Computed values

When H-covered ZrN(100) at a coverage of 4.8 H atoms/nm², starting from the clean surface (0.84 nm² cell) is calculated with RPBE//r2SCAN+rVV10 (remark: a rebuilt layer, which a real surface needn't reach), the work function is 3.54 eV and the change in work function from the unmodified surface is 1.42 eV.
When a suspended (11-20)-oriented film, 1.84 nm in thickness, of Co (space group P63/mmc, #194) (15 atomic layers) is calculated with r2SCAN on rescaled PBEsol geometries (remark: this method missed its lab check on elements' work functions), the work function is 4.50 eV.
We ran rev-vdW-DF2//r2SCAN+rVV10 on I-adsorbed Ru(0001) (θ = 7.9 I/nm², initially adsorbate-free surface) (0.76 nm² cell) (remark: r2SCAN+rVV10 missed its lab check on level shifts) and found that its work function is 4.45 eV and its change in work function from the unmodified surface is -0.78 eV.
When C54-type TiSi2(001), clean and reconstructed, after S adsorption at 0.6 nm⁻² (1.57 nm² cell) is calculated with r2SCAN+rVV10 (remark: a rebuilt layer, which a real surface needn't reach), the work function is 4.53 eV and the change in work function from the unmodified surface is 0.03 eV.